r2SCAN gives Zr3Pt4Sb4 (space group I-42m) a square root of the c-axis mean-square displacement (MSD) of Zr at 298 K of 0.066 Å, a u_rms of Zr perpendicular to c at 298 K of 0.065 Å, a square root of the c-axis mean-square displacement (MSD) of Pt at 298 K of 0.071 Å, a u_rms of Pt perpendicular to c at 298 K of 0.070 Å, a square root of the c-axis mean-square displacement (MSD) of Sb at 298 K of 0.071 Å and a u_rms of Sb perpendicular to c at 298 K of 0.072 Å.
r2SCAN predicts that Na4MgSi2Se6 (space group C2) has a computed band-gap energy of 3.30 eV. Measurements on Na4MgSi2Se6 (C2) find a band gap of 2.85 eV (monoclinic).
r2SCAN predicts that Gd3InO6 (space group R-3) has a ∂P_a/∂T at constant strain at 300 K of 2.9 MPa/K, a b-axis thermal pressure coefficient at 300 K of 2.9 MPa/K and a ∂P_c/∂T at constant strain at 300 K of 2.5 MPa/K.
r2SCAN+rVV10 gives C4H6DyFO6 (space group C2/m) (remark: has imaginary modes; without LO-TO splitting) a highest Γ-point phonon frequency of 3527 cm-1.
r2SCAN+SOC predicts that electron carriers in Tl2TiF6 (space group P-3m1) (remark: The electrons are so heavy that they may hop rather than move in bands, which the calculation assumes) has a Seebeck coefficient α for a doping density of 1e+18/cm³ at 600 K of -895 uV/K, a Seebeck coefficient α for a doping density of 1e+19/cm³ at 600 K of -696 uV/K, a Seebeck coefficient α for a doping density of 1e+20/cm³ at 600 K of -498 uV/K and a Seebeck coefficient α for a doping density of 1e+21/cm³ at 600 K of -299 uV/K.
HSE06+SOC gives electron carriers in ordered Hg0.5Zn0.5Se0.5S0.5 (space group R3m) a Seebeck coefficient α for a doping density of 1e+18/cm³ at 600 K of -302 uV/K and a Seebeck coefficient α for a doping density of 1e+19/cm³ at 600 K of -131 uV/K.
r2SCAN gives CoAuS2 (space group R-3m) (temp. 300 K) an a-axis lattice thermal conductivity of a single 100 nm grain of 19 W m⁻¹ K⁻¹, an intragranular κ_lat along the b axis (grain size 100 nm) of 19 W m⁻¹ K⁻¹ and a phonon thermal conductivity in the c direction inside one 100 nm grain of 11 W m⁻¹ K⁻¹.
r2SCAN gives Cu6Zn3As4S12 (space group R3) an electron-phonon contribution to the band gap temperature coefficient at 300 K (fixed lattice) of -0.34 meV/K, an explicit (electron-phonon) part of the zero-point shift of E_g of -76 meV and an explicit electron-phonon contribution to the E_g shift at 300 K (zero-point plus thermal) of -139 meV.
r2SCAN+SOC predicts that electrons in CuIn2AsS2 (space group I-4m2) (remark: The undoped crystal's own electrons and holes change the coefficient by 10 μV/K or more up to 10¹⁸ per cm³ at 300 K, up to 10¹⁹ at 600 K and up to 10¹⁹ at 900 K, and the second set's often at heavier doping and lower temperature too. Those values hang on the overlap, and on giving electrons and holes the same relaxation time. r2SCAN can close a real gap. HSE06 gives these bands a gap of 0.63 eV) has a Seebeck coefficient α for a doping density of 1e+18/cm³ at 600 K of -54 uV/K, a Seebeck coefficient α for a doping density of 1e+19/cm³ at 600 K of -75 uV/K and a Seebeck coefficient α for a doping density of 1e+20/cm³ at 600 K of -49 uV/K.
r2SCAN predicts that CaAlSiH (space group P3m1) has an electron polaron coupling constant α of 0.435, a conduction-band polaron binding energy of 21 meV, an electron polaron effective mass of 0.36 mₑ, a hole Fröhlich parameter α_h of 0.393, a h⁺ polaron binding energy of 19 meV and a polaronic hole mass of 0.44 mₑ.
r2SCAN+rVV10 predicts that GeSb2Te4 (space group Pbam) has a per-axis rms displacement of Ge atoms from equilibrium at 298 K of 0.141 Å, a per-axis rms displacement of Sb atoms from equilibrium at 298 K of 0.158 Å and a per-axis rms displacement of Te atoms from equilibrium at 298 K of 0.149 Å.
r2SCAN+U predicts that CaNi3(P2O7)2 (space group P21/c) has a vibrational Helmholtz free energy at 50 K of 92 meV/atom, a vibrational Helmholtz free energy at 100 K of 91 meV/atom, a vibrational Helmholtz free energy at 200 K of 84 meV/atom, a vibrational Helmholtz free energy at 298 K of 71 meV/atom, a vibrational Helmholtz free energy at 600 K of 0.0 meV/atom and a vibrational Helmholtz free energy at 1000 K of -146 meV/atom.